Simulation summary

[r²SCAN+rVV10] amorphous 67SiO2-28.3GeO2-4.7B2O3 (mol%) (remark: a learned potential made the glass): dens. = 2.538 g/cm3, tensile modulus = 48.2 GPa, average cation coordination = 3.93, bond length averaged over all bonds = 1.640 angstrom, energy of formation from the elements = -2.57 eV/atom
[r²SCAN+rVV10] amorphous Ge5Se95 (remark: a learned potential made the glass): dens. = 4.189 g/cm3, tensile modulus = 11.6 GPa, average CN = 2.10, bond length averaged over all bonds = 2.362 angstrom, energy of formation from the elements = 0.0504 eV/atom
[r²SCAN+rVV10] amorphous La13.6Hf13.2Zr10.9O49.9N12.5 (remark: a learned potential made the glass): dens. = 7.077 g/cm3, tensile modulus = 112 GPa, average cation coordination = 6.15, bond length averaged over all bonds = 2.271 angstrom, energy of formation from the elements = -3.28 eV/atom
[r²SCAN+rVV10] amorphous 59.9ZrO2-27.1PbO-13Bi2O3 (mol%) (remark: a learned potential made the glass): dens. = 6.913 g/cm3, tensile modulus = 67.8 GPa, average cation coordination = 5.60, bond length averaged over all bonds = 2.212 angstrom, energy of formation from the elements = -2.69 eV/atom
[r²SCAN+rVV10] amorphous Si55P30K15 oxide (remark: a learned potential made the glass): dens. = 2.275 g/cm3, tensile modulus = 44.1 GPa, average cation coordination = 4.39, bond length averaged over all bonds = 1.859 angstrom, energy of formation from the elements = -2.70 eV/atom
[r²SCAN] Zr51Ti16Si28P5 glass (remark: a learned potential made the glass): dens. = 5.554 g/cm3, average CN = 11.9, bond length averaged over all bonds = 3.006 angstrom, energy of formation from the elements = -0.588 eV/atom
[r²SCAN+rVV10] amorphous Ge30P10Te43Se17 (remark: a learned potential made the glass): dens. = 4.977 g/cm3, tensile modulus = 23.1 GPa, average CN = 2.70, bond length averaged over all bonds = 2.548 angstrom, energy of formation from the elements = 0.0145 eV/atom
[r²SCAN+rVV10] amorphous Ge30Te39Se5S26 (remark: a learned potential made the glass): dens. = 4.469 g/cm3, tensile modulus = 20.8 GPa, average CN = 2.64, bond length averaged over all bonds = 2.481 angstrom, energy of formation from the elements = -0.0940 eV/atom